Simulation summary

| formula | case | theory | remark | nuclear quadrupole coupling constant C_Q of ¹⁷O [MHz] |
|---|---|---|---|---|
| amorphous-phase InGaZnO4 | O atom (bonded to 3 In and 1 Zn; 2.75 Å from the defect) at interstitial H (charge -1; as H on metal; nearest metals Zn at 1.8 Å, Ga at 1.8 Å, In at 2.1 Å, In at 2.7 Å and Zn at 3.1 Å) | LAK on r2SCAN geometries | such values missed their lab check; a learned potential made the glass; usually not the lowest form at this charge; the sign means little, as η is near 1 | -1.61 |